1. a-Al₂O₃ with an areal fluorine density of 7.2×10¹⁴ cm⁻², cell area 1.11 nm²: r2SCAN+rVV10 (remark: one patch of a glass that a learned potential made; the surface is metastable, as it has a lower form) valence band edge of the slab, referenced to the vacuum level -8.27 eV, conduction band minimum of the slab relative to vacuum -3.63 eV
2. amorphous SiO2 with 4.1 Si-CH3 per nm², etch step (*O)2Si(CH3)2 + HF(g) → (*O)2SiF(CH3) + CH4(g) (HF replacing CH3), at the Si that starts bonded to O at 1.64, O at 1.65, C at 1.84 and C at 1.85 Å, whose 1.84 Å bond breaks, 1.45 nm² cell: r2SCAN+rVV10 (remark: one patch of a glass that a learned potential made; one site of one small amorphous model) E_HOMO (slab, before reaction, vs. vacuum) -7.25 eV, slab conduction band minimum (CBM) including surface states, relative to vacuum, before reaction -1.11 eV, μ⊥(TS) − μ⊥(initial surface) per cell, positive toward the vacuum -0.27 e Å
3. 2×1-reconstructed Si(001) with all other surface sites terminated by Cl, reaction SiHCl3(g) → SiCl3* + H* (dissociative adsorption) at the two atoms of one dimer (bare Si and bare Si), simulation cell of area 2.36 nm²: r2SCAN+rVV10 (remark: its k-points omit Γ, so the gap may be too wide) pre-reaction HOMO level of the slab relative to E_vac -6.06 eV, lowest unoccupied orbital energy of the unreacted slab on the vacuum scale -4.90 eV
4. (0001)-oriented 4H-SiC in which every outermost silicon atom carries one hydrogen atom, etch step (*C)3SiH + HCl(g) → (*C)2SiHCl + *CH (HCl breaking the Si-C back bond), in-plane cell area of 0.98 nm²: r2SCAN+rVV10 (remark: on the hexagonally stacked one of this polytype's two terraces) E_HOMO (slab, before reaction, vs. vacuum) -6.13 eV, slab conduction band minimum (CBM) including surface states, relative to vacuum, before reaction -3.29 eV, μ⊥(TS) − μ⊥(initial surface) per cell, positive toward the vacuum -0.22 e Å
5. β-Si3N4(0001) with 6.0 NH2 and 6.0 NH per nm², etch step (*N)2(*NH)Si(OH) + HF(g) → (*N)(*NH)SiF(OH) + *NH (HF breaking the Si-N back bond (to *N)), 1.50 nm² cell: r2SCAN+rVV10 E_HOMO (slab, before reaction, vs. vacuum) -4.48 eV, slab conduction band minimum (CBM) including surface states, relative to vacuum, before reaction -0.57 eV, change in outward dipole moment per cell from the initial surface to the adsorbed products 0.08 e Å
6. AlN(10-10) with all top-layer Al and N atoms singly terminated by NH₂ and H, respectively, etch step *Al + *NH2 + HF(g) + HF(g) → *Al-F + HF(g) + NH3(g) (HF turning NH2 into NH3, with a second HF as the proton's relay), in-plane cell area of 0.93 nm²: r2SCAN+rVV10 E_HOMO (slab, before reaction, vs. vacuum) -5.28 eV, slab conduction band minimum (CBM) including surface states, relative to vacuum, before reaction -1.14 eV, highest occupied orbital energy ε_HOMO of the slab relative to E_vac (post-step, any volatile product removed) -5.56 eV, bottom of the slab's unoccupied states relative to vacuum at the end of the step, with any evolved gas removed -1.39 eV
7. non-crystalline Ta₂O₅ with 4.7 surface OH groups per square nanometer, inhibitor layer of aniline (bound by aniline + OH* → C6H6N* + H2O), 1.27 nm² slab cell, inhibitor loading 0.8 molecules/nm²: r2SCAN+rVV10 (remark: one patch of a glass that a learned potential made; the slab has a lower form) energy of the highest occupied electronic state of the slab with respect to the vacuum level -5.14 eV, conduction band minimum of the slab relative to vacuum -3.16 eV
8. (100)-(2×1) Si₀.₅Ge₀.₅ with a single H on each dimer atom, having adsorbed 2.4 HF per nm², cell area 1.23 nm²: HSE06//r2SCAN+rVV10 (remark: a rebuilt layer, which a real surface needn't reach; one random arrangement of the alloy; r2SCAN+rVV10 missed its lab check on level shifts) valence band edge of the slab, referenced to the vacuum level -5.73 eV, conduction band minimum of the slab relative to vacuum -3.72 eV
9. hydroxylated monoclinic ZrO2(-111), with 4.5 bridging OH per nm², full inhibitor layer of butanethiol (bound by BuSH + OH* → C4H9S* + H2O), 1.33 nm² cell, 3.0 molecules per nm²: r2SCAN+rVV10 energy of the highest occupied electronic state of the slab with respect to the vacuum level -5.61 eV, conduction band minimum of the slab relative to vacuum -2.43 eV
10. native oxide of Co metal (wurtzite CoO(0001) model, 5.7 bridging OH groups per nm²), full inhibitor layer of 3-hexyne (bound by hexyne + H* → C6H11*), 1.40 nm² slab cell, inhibitor loading 2.8 molecules/nm²: r2SCAN+rVV10 (remark: this layer may not form) energy of the highest occupied electronic state of the slab with respect to the vacuum level -3.98 eV, conduction band minimum of the slab relative to vacuum -3.02 eV
11. fluorinated wurtzite ZnO(0001), with 5.6 bridging F per nm², etch step *ZnF + HCl(g) → *ZnF-Cl + H (on 1 F) (HCl splitting its H-Cl bond), initial O–Zn bond lengths of 1.94, 2.01, 2.04 and 2.05 Å for one O at the site, 1.08 nm² cell: r2SCAN+rVV10 (remark: the polar slab has an unscreened field) E_HOMO (slab, before reaction, vs. vacuum) -6.82 eV, slab conduction band minimum (CBM) including surface states, relative to vacuum, before reaction -5.23 eV, change in outward dipole moment per cell from the initial surface to the adsorbed products -0.07 e Å
12. CuCl(110), 1.60 nm² cell: HSE06-D3(BJ)//r2SCAN+rVV10 (remark: the whole slab distorted, so it may not be the real surface) valence band edge of the slab, referenced to the vacuum level -6.48 eV, conduction band minimum of the slab relative to vacuum -3.65 eV
13. amorphous MoO3 with 4.1 OH per nm² (a model of molybdenum's native oxide), inhibitor layer of 3-hexyne (bound by hexyne + H* → C6H11*), 1.46 nm² cell, 0.7 molecules per nm²: r2SCAN+rVV10 (remark: one patch of a glass that a learned potential made) energy of the highest occupied electronic state of the slab with respect to the vacuum level -6.38 eV, conduction band minimum of the slab relative to vacuum -5.51 eV
14. bare MgO(100), etch step COF2(g) → COF (on 1 Mg and 1 O) + F (on 2 Mg) (COF2 breaking its C-F bond), 1.41 nm² cell: r2SCAN+rVV10 E_HOMO (slab, before reaction, vs. vacuum) -5.47 eV, slab conduction band minimum (CBM) including surface states, relative to vacuum, before reaction -1.40 eV
15. clean anatase TiO₂(101) surface, etch step PF3(g) → F (on 1 Ti) + PF2 (on 1 O and 1 Ti) (PF3 breaking its P-F bond), in-plane cell area of 1.16 nm²: r2SCAN+rVV10 E_HOMO (slab, before reaction, vs. vacuum) -7.85 eV, slab conduction band minimum (CBM) including surface states, relative to vacuum, before reaction -4.97 eV, μ⊥(TS) − μ⊥(initial surface) per cell, positive toward the vacuum -0.30 e Å
16. Ge(110), with one H on each top Ge atom, etch step (*Ge)(*GeH)2GeH + HF(g) → (*GeH)2GeHF + *GeH (HF breaking the Ge-Ge back bond), 1.36 nm² cell: r2SCAN+rVV10 (remark: its k-points omit Γ, so the gap may be too wide) E_HOMO (slab, before reaction, vs. vacuum) -4.97 eV, slab conduction band minimum (CBM) including surface states, relative to vacuum, before reaction -2.84 eV